{"formula": "AgCs2F6Rb", "sg": "Fm-3m, No. 225", "xc": "r2SCANh", "largest atomic magnetic moment [μ_B]": 1.01, "μ0M [T]": 0.00}
{"formula": "cubic perovskite AgF3Mg", "xc": "HSE06", "calculated smallest direct gap [eV]": 4.90, "volumetric mass density [g cm⁻³]": 5.11, "formation energy with respect to competing phases [meV/atom]": 12}